At the HISS level, V5S4(101) in I4/m (5.9 Å thin film) shows a work function of 3.83 eV.
According to DFT (PBEsol), SrTiSn3(11-20) in P6_3/mmc (3.5 Å thin film) has a work function of 4.32 eV.